First-principles data

At the SevenNet-0 (machine-learned potential) level, CdBe<sub>7</sub>S<sub>5</sub>Se<sub>3</sub> [P3m1, #156] shows a shear modulus (Hill average) of 34.30 GPa, a Young's modulus (Hill average) of 88.73 GPa, an elastic constant C11 of 115.7 GPa, an elastic constant C12 of 45.82 GPa, an elastic constant C13 of 43.54 GPa and an elastic constant C33 of 150.8 GPa.
At the r2SCAN level, Rb2K2Zn2SiGe [Cm] (Cm order with 67% unlike pairs) shows an electron effective mass of 0.86 electron masses.
At the r2SCAN+SOC level, zinc tin selenide (ZnSnSe) [P3m1, #156] shows a density of states within about 0.2 eV of the Fermi level of 0.328 states/eV per atom and a mean Fermi velocity of 8.416 10⁵ m/s.
At the PBEsol level, MnBAsO [Pmc21] (at 3 GPa) shows a magnetic moment of 0.00 μB per atom.
According to TASK, Si4Ge3Sn [Cmm2] (remark: doubtful) has an extinction coefficient at 589 nm of 0.193.
At the r2SCAN level, intermetallic Cd<sub>2</sub>Ga<sub>2</sub>Sn<sub>3</sub> [P-1, #2] shows a volume of 24.3 Å³ per atom.
According to PBEsol, cubic perovskite strontium ferrate(IV) ((001) biaxial strain, ε = +1%) has a volume of 11.1 Å³ per atom.
According to PET-OMAD-S (machine-learned potential), In<sub>4</sub>SiO<sub>8</sub> [C2/m, #12] (at 12 gigapascals) has a volume of 11.6 Å³ per atom.
According to r2SCANh, lead tin zinc selenide (Pb<sub>2</sub>SnZnSe<sub>4</sub>) [Pm, #6] (keeping the Pb<sub>2</sub>SnZnS<sub>4</sub> lattice) has a theoretical band gap of 1.29 eV.
According to HSE06, Hf3ZrPd4Ge4 [Pm] (-1% biaxial strain in the (001) plane) has a theoretical band gap of 0.00 eV.
At the MACE-MPA-0 (machine-learned potential) level, cerium nickel silicide (CeNiSi) [I4<sub>1</sub>md, #109] shows a shear modulus (Hill average) of 23.59 GPa, a Young's modulus (Hill average) of 65.53 GPa, an elastic constant C11 of 131.3 GPa, an elastic constant C12 of 65.78 GPa, an elastic constant C13 of 89.45 GPa and an elastic constant C33 of 142.4 GPa.
At the HSE06 level, InAl3STe5 [Cm] shows a theoretical band gap of 1.51 eV.